First-principles data

Within r2SCAN+U, orthorhombic lutetium chromite is found to have a max. AM spin splitting of 0.12 eV, a mean altermagnetic band splitting of 0.022 eV and an altermagnetic (AM) stabilisation energy ΔE = min(E_non-AM) − min(E_AM) of 1.2 meV per magnetic atom. Within r2SCAN+rVV10, Ba2ScHO3 in I4mm is found to have a net magnetic moment μ of 0.00 Bohr magnetons per atom. LiTe in P42/mnm (non-spin-polarized) was studied in r2SCAN+rVV10, where its elastic shear modulus equals 9 GPa and its Young's modulus (Y) equals 23 GPa. Within r2SCAN, SmErCl6 in P-6 is found to have a density of 4.54 g/cm3 and an E_hull (compound itself excluded from the hull) of 31 meV/atom.